C₂GePTi₄ (space group P6̄m2), uniaxial [112̄0] strain of -0.5% / r²SCAN / average transverse strain 0.110 %
Nb₄W₅ (space group I4/mmm), uniaxial [110] strain of +1.2% / r²SCAN / average transverse strain -0.423 %
B₃ReU (space group P6₃/mmc), uniaxial [112̄0] strain of +1.6% / r²SCAN / average transverse strain -0.299 %
CoFe₆Mn (space group P4/mmm), uniaxial [001] strain of +0.75% / GGA-PBEsol / average transverse strain -0.270 %